DFT results

When a neutral missing strontium atom (site 2 of 2) in rhombohedral Au1 I1 N2 Sr4 (space group No. 166) (32-atom supercell) is calculated with DFT (PBEsol), the net spin magnetisation per cell is 2 Bohr magnetons and the maximum site-projected spin moment is 0.528 Bohr magnetons.
When lead incorporated on the aluminum sublattice (site 3 of 5) in rhombohedral Al5 Ga2 Sb7 (space group No. 160) (x_Pb = 20%) is calculated with DFT (PBEsol) (remark: doubtful), the net spin magnetisation per cell is 0.225 Bohr magnetons and the maximum site-projected spin moment is 0.042 Bohr magnetons.
We ran WC on Co substituting for Ca in CaF2 (space group Fm-3m) (1 in 8) and found that its net spin magnetisation per cell is 3 Bohr magnetons and its maximum site-projected spin moment is 2.640 Bohr magnetons.
We ran DFT (r2SCAN) on molybdenum incorporated on the niobium sublattice in orthorhombic Nb1 O4 Sc1 (space group No. 30) (site fraction 1/4) and found that its net spin magnetisation per cell is 1 Bohr magnetons and its maximum site-projected spin moment is 0.560 Bohr magnetons.
When Sc substituting for Sr in tetragonal SrHfO3 (space group I4/mcm) (1 in 6) is calculated with BEEF-vdW, the net spin magnetisation per cell is 1.001 Bohr magnetons and the maximum site-projected spin moment is 0.750 Bohr magnetons.
We ran TASK on neutral interstitial tin in trigonal Pt2 S8 Sn1 Ti1 (space group No. 156) (36-atom supercell) (remark: doubtful: the moment doesn't fit the electron count, so bands are partly filled on this k-mesh) and found that its net spin magnetisation per cell is 1.625 Bohr magnetons and its maximum site-projected spin moment is 0.570 Bohr magnetons.
When a neutral missing indium atom (site 2 of 3) in monoclinic Cs1 In5 S8 (space group No. 12) (28-atom supercell) is calculated with r2SCAN+D3(BJ), the net spin magnetisation per cell is 1 Bohr magnetons and the maximum site-projected spin moment is 0.342 Bohr magnetons.
We ran DD-r2SCANH on selenium incorporated on the bromine sublattice (site 2 of 2) in orthorhombic Br4 Cs5 H1 (space group No. 69) (site fraction 1/12) (remark: doubtful) and found that its net spin magnetisation per cell is 1 Bohr magnetons.
When a neutral missing gallium atom in tetragonal Al5 Ga2 In1 N8 (space group No. 115) (32-atom supercell) is calculated with DFT (r2SCAN), the net spin magnetisation per cell is 3 Bohr magnetons and the maximum site-projected spin moment is 0.582 Bohr magnetons.
When manganese incorporated on the tungsten sublattice in huanzalaite (MgWO$_{4}$) (site fraction 1/4) is calculated with DFT (r2SCAN), the net spin magnetisation per cell is 1 Bohr magnetons and the maximum site-projected spin moment is 1.261 Bohr magnetons.
We ran DFT (r2SCAN) on palladium incorporated on the niobium sublattice in monoclinic YNbO$_{4}$ (site fraction 1/8) and found that its net spin magnetisation per cell is 1 Bohr magnetons and its maximum site-projected spin moment is 0.313 Bohr magnetons.
We ran DFT (r2SCAN) on a neutral missing oxygen atom in rhombohedral NaNbO$_{3}$ (space group No. 161) (40-atom supercell) (remark: doubtful: the moment doesn't fit the electron count, so bands are partly filled on this k-mesh) and found that its net spin magnetisation per cell is 1.111 Bohr magnetons and its maximum site-projected spin moment is 0.112 Bohr magnetons.
When Ir substituting for Ti in half-Heusler TiPtGe (space group F-43m) (1 in 8) is calculated with DFT (r2SCAN), the net spin magnetisation per cell is 1.001 Bohr magnetons and the maximum site-projected spin moment is 0.462 Bohr magnetons.
When magnesium incorporated on the iron sublattice in tetragonal F1 Fe1 O3 Sr2 (space group No. 107) (site fraction 1/4) is calculated with DFT (r2SCAN), the net spin magnetisation per cell is 4 Bohr magnetons and the maximum site-projected spin moment is 3.757 Bohr magnetons.
We ran PBEsol+SOC on nickel incorporated on the scandium sublattice (site 1 of 2) in rhombohedral O6 Sc1 Y3 (space group No. 148) (site fraction 1/4) and found that its net spin magnetisation per cell is 1.004 Bohr magnetons, its maximum site-projected spin moment is 0.748 Bohr magnetons and its magnitude of the largest atomic orbital magnetic moment is 0.051 Bohr magnetons.
When iridium incorporated on the tantalum sublattice in double perovskite Sr$_{2}$AlTaO$_{6}$ (space group No. 225) (site fraction 1/4) is calculated with DFT (r2SCAN), the net spin magnetisation per cell is 2 Bohr magnetons and the maximum site-projected spin moment is 1.094 Bohr magnetons.